Calculated properties

tungsten trioxide (P4̄2₁m, No. 113) (-1.5% biaxial strain parallel to (001)) was studied in HSE06 (remark: without LO-TO splitting), where its highest optical phonon frequency at Γ equals 1109 cm⁻¹.
wurtzite-stannite CdCu₂Se₄Si (+2% [010] uniaxial strain) was studied in r²SCAN (remark: without LO-TO splitting), where its highest optical phonon frequency at Γ equals 408 cm⁻¹.
Within SevenNet-l3i5 (machine-learned potential), ordered SnSe₀.₅S₀.₂₅Te₀.₂₅ (Cmmm, No. 65) (constrained to the Pb₄Se₂STe lattice) (remark: without LO-TO splitting) is found to have a highest optical phonon frequency at Γ of 140 cm⁻¹.
In₂NP (P3m1, No. 156) was studied in SevenNet-0+D3(BJ) (machine-learned potential) (remark: without LO-TO splitting), where its highest optical phonon frequency at Γ equals 474 cm⁻¹.
Within r²SCAN, intermetallic Ba₂AuBi (Fm3̄m, No. 225) (remark: without LO-TO splitting) is found to have a highest optical phonon frequency at Γ of 84 cm⁻¹.
the gold copper fluoride AuCuF₆ (R3̄, No. 148) was studied in PBEsol (remark: without LO-TO splitting), where its highest optical phonon frequency at Γ equals 546 cm⁻¹.
Within PET-OMat-S (machine-learned potential), intermetallic HfNiCuIn (F4̄3m, No. 216) (-3% biaxial strain parallel to (001)) (remark: without LO-TO splitting) is found to have a highest optical phonon frequency at Γ of 188 cm⁻¹.
Within PBEsol, Ba4SiGe (R-3m) (remark: without LO-TO splitting) is found to have a highest optical phonon frequency at Γ of 185 cm⁻¹.
Within SevenNet-l3i5 (machine-learned potential), CoGeNiSi₃ (R3m, No. 160) (+0.8% [0001] uniaxial strain) (remark: without LO-TO splitting) is found to have a highest optical phonon frequency at Γ of 357 cm⁻¹.
Within GFN1-xTB (tight binding), ordered Sn₀.₂₅Si₀.₇₅ (Cm, No. 8) (+3% biaxial strain parallel to (001), zero out-of-plane strain) (remark: without LO-TO splitting) is found to have a highest optical phonon frequency at Γ of 433 cm⁻¹.
AsIn₃P₃Sb (Amm2, No. 38) was studied in r²SCAN (remark: without LO-TO splitting), where its highest optical phonon frequency at Γ equals 348 cm⁻¹.
Within EAM (force field), NiCuAg3 (Cm) (remark: without LO-TO splitting) is found to have a highest optical phonon frequency at Γ of 188 cm⁻¹.
Ba2N2H (C2/c) (-2% biaxial strain in the (001) plane) was studied in SevenNet-0 (machine-learned potential) (remark: without LO-TO splitting), where its highest optical phonon frequency at Γ equals 1326 cm⁻¹.
Within PET-OMAD-S (machine-learned potential), GaNaSSe₂ (Cm, No. 8) (remark: without LO-TO splitting) is found to have a highest optical phonon frequency at Γ of 325 cm⁻¹.
TiPtCu2 (P4/mmm) was studied in r²SCAN (remark: without LO-TO splitting), where its highest optical phonon frequency at Γ equals 240 cm⁻¹.
the francium tin chloride Fr₂SnCl₄ (I4/mmm, No. 139) (constrained to the Fr₂GeCl₄ lattice) was studied in PBEsol (remark: without LO-TO splitting), where its highest optical phonon frequency at Γ equals 198 cm⁻¹.
Heusler GaNi₂Ti (Fm3̄m, No. 225) was studied in LDA (remark: without LO-TO splitting), where its highest optical phonon frequency at Γ equals 261 cm⁻¹.
K2PtSe2 (Immm) was studied in r²SCAN (remark: without LO-TO splitting), where its highest optical phonon frequency at Γ equals 215 cm⁻¹.
Within PET-OMAD-S+D3(BJ) (machine-learned potential), Cd₆S₃SeTe₂ (C2, No. 5) (remark: without LO-TO splitting) is found to have a highest optical phonon frequency at Γ of 284 cm⁻¹.
Hf3ZrSn2 (P-4m2) (-1.5% biaxial strain in the (001) plane) was studied in HSE06 (remark: without LO-TO splitting), where its highest optical phonon frequency at Γ equals 245 cm⁻¹.
ZrPtSe2Te2 (P3m1) (+1.5% uniaxial strain along [11-20]) was studied in rVV10 (remark: without LO-TO splitting), where its highest optical phonon frequency at Γ equals 220 cm⁻¹.
intermetallic SrNiAuZn (R3m, No. 160) (constrained to the SrNiCuZn lattice) was studied in HSE06 (remark: without LO-TO splitting), where its highest optical phonon frequency at Γ equals 234 cm⁻¹.
Within MACE-MPA-0 (machine-learned potential), the sodium gallium iodide NaGaI₄ (I4̄, No. 82) (remark: without LO-TO splitting) is found to have a highest optical phonon frequency at Γ of 202 cm⁻¹.
antimony trifluoride (Ama2, No. 40) was studied in PBEsol+D3(BJ) (remark: without LO-TO splitting), where its highest optical phonon frequency at Γ equals 548 cm⁻¹.
HInSe (P1̄, No. 2) was studied in LDA (remark: doubtful: it relaxed to a cell whose proportions differ from the given one's by over 8%; without LO-TO splitting), where its highest optical phonon frequency at Γ equals 4283 cm⁻¹.
ordered MgS₀.₂Se₀.₈ (Immm, No. 71) (at a pressure of 6 GPa) was studied in r²SCAN (remark: without LO-TO splitting), where its highest optical phonon frequency at Γ equals 346 cm⁻¹.
Within PBEsol, the tungsten titanium boride W₂TiB₂ (P4/mbm, No. 127) (remark: without LO-TO splitting) is found to have a highest optical phonon frequency at Γ of 668 cm⁻¹.
Within HSE06, GeHg₂Te₄ (I4̄, No. 82) (remark: without LO-TO splitting) is found to have a highest optical phonon frequency at Γ of 238 cm⁻¹.
Within r²SCAN, intermetallic Sc₃Co₂Ga (P4/mmm, No. 123) (-1.2% [001] uniaxial strain) (remark: without LO-TO splitting) is found to have a highest optical phonon frequency at Γ of 283 cm⁻¹.
intermetallic Ni₂CuIn (P4/mmm, No. 123) was studied in PBEsol (remark: without LO-TO splitting), where its highest optical phonon frequency at Γ equals 250 cm⁻¹.
intermetallic AuAl (Pm3̄m, No. 221) was studied in r²SCAN (remark: without LO-TO splitting), where its highest optical phonon frequency at Γ equals 158 cm⁻¹.
CsLiZnSe2 (I-4m2) was studied in MACE-MPA-0+D3(BJ) (machine-learned potential) (remark: without LO-TO splitting), where its highest optical phonon frequency at Γ equals 373 cm⁻¹.